Computed values

Cd4ZnGa [No. 123]; HSE; theoretical E_gap: 0.00 eV
In2H2IBr3 [No. 156]; HSE06+D3(BJ); theoretical E_gap: 0.00 eV